Calculated properties

orthorhombic SiS2, Ge_Si defect, 1 in 16 | LDA | computed largest eigenvalue gap in the neighborhood of the Fermi level: 2.179 eV | computed energy separation between the highest filled and lowest empty states: 2.179 eV
As1 In4 P3 (P3m1), Sn_In defect (site 4 of 8), 1 in 24 | HSE (remark: doubtful: the k-mesh, or the interpolation on it, may be too coarse) | net spin magnetisation per cell: 0.000 μB | largest local spin magnetic moment μ_spin: 0.000 μB
As1 In6 N2 P3 (P3m1), C_N defect (site 2 of 2), 1 in 8 | r2SCAN+rVV10 (remark: doubtful: the moment doesn't fit the electron count, so bands are partly filled on this k-mesh) | net spin magnetisation per cell: 0.682 μB | largest local spin magnetic moment μ_spin: 0.076 μB
NbV2C (Cmcm), W substituting for V, 1 in 12 | TPSS | D(E) averaged from about 0.4 eV below to about 0.4 eV above EF: 0.480 states/eV per atom